Calculated properties

We ran LDA on tin-doped ZrO2, antipolar orthorhombic phase (Pbca), dopant concentration 37.5% of cation sites (stress-free, one quasi-random Zr20Sn12O64 cell) (remark: not checked against measurements) and found that its smallest of the three pseudocubic lattice parameters is 4.983 Å, its middle pseudocubic lattice parameter is 5.034 Å and its longest pseudocubic lattice parameter is 5.191 Å. We ran r²SCAN on polar orthorhombic HfO2 with Si substituting for 6.25% of the cations (clamped to the polar phase's (001) plane at -3% biaxial strain, in its own lowest orientation, one quasi-random Hf30Si2O64 cell) (remark: not checked against measurements) and found that its smallest of the three pseudocubic lattice parameters is 4.847 Å, its middle pseudocubic lattice parameter is 5.139 Å and its longest pseudocubic lattice parameter is 5.299 Å. When tetragonal (P42/nmc) HfO2 with Y on 6.25% of the cation sites and compensating vacancies on 1.56% of the O sites (clamped to the polar phase's (111) plane at -1% biaxial strain, in its own lowest orientation, one quasi-random Hf30Y2O63 cell) is calculated with LDA (remark: not checked against measurements; the tetragonal cell is distorted, and is tetragonal only on average), the smallest of the three pseudocubic lattice parameters is 5.031 Å, the middle pseudocubic lattice parameter is 5.037 Å and the longest pseudocubic lattice parameter is 5.076 Å. We ran LDA on HfO2 with the monoclinic P21/c structure, Al acceptors on 12.5% of the cation sublattice, O-site vacancies (3.12%) providing charge compensation (clamped to the polar phase's (111) plane at 0% biaxial strain, in its own lowest orientation, one quasi-random Hf28Al4O62 cell) (remark: not checked against measurements) and found that its smallest of the three pseudocubic lattice parameters is 4.994 Å, its middle pseudocubic lattice parameter is 5.069 Å and its longest pseudocubic lattice parameter is 5.308 Å. We ran HSE06 on Hf0.5Zr0.5O2 with the monoclinic P21/c structure, Lu acceptors on 6.25% of the cation sublattice, O-site vacancies (1.56%) providing charge compensation (stress-free, one quasi-random Hf15Zr15Lu2O63 cell) (remark: not checked against measurements) and found that its smallest of the three pseudocubic lattice parameters is 5.157 Å, its middle pseudocubic lattice parameter is 5.189 Å and its longest pseudocubic lattice parameter is 5.324 Å. We ran PBEsol on antipolar orthorhombic (Pbca) Hf0.5Zr0.5O2 doped with 6.25 cat.% Gd, charge-compensated by oxygen vacancies on 1.56% of the O sites (clamped to the polar phase's (001) plane at -1% biaxial strain, in its own lowest orientation, one quasi-random Hf15Zr15Gd2O63 cell) (remark: not checked against measurements) and found that its smallest of the three pseudocubic lattice parameters is 5.002 Å, its middle pseudocubic lattice parameter is 5.115 Å and its longest pseudocubic lattice parameter is 5.207 Å. We ran LDA on 6.25 cat.% Ge-doped tetragonal ZrO2 (P42/nmc), dopants filling adjacent cation planes in turn normal to the polar-phase c axis (stress-free, Zr30Ge2O64 cell) (remark: not checked against measurements) and found that its smallest of the three pseudocubic lattice parameters is 5.015 Å, its middle pseudocubic lattice parameter is 5.041 Å and its longest pseudocubic lattice parameter is 5.090 Å. We ran PBEsol on t-ZrO2:In (P42/nmc) with 6.25% In on the cation sublattice and 1.56% charge-compensating V_O on the O sublattice (clamped to the polar phase's (111) plane at -2% biaxial strain, in its own lowest orientation, one quasi-random Zr30In2O63 cell) (remark: not checked against measurements) and found that its smallest of the three pseudocubic lattice parameters is 5.070 Å, its middle pseudocubic lattice parameter is 5.074 Å and its longest pseudocubic lattice parameter is 5.192 Å.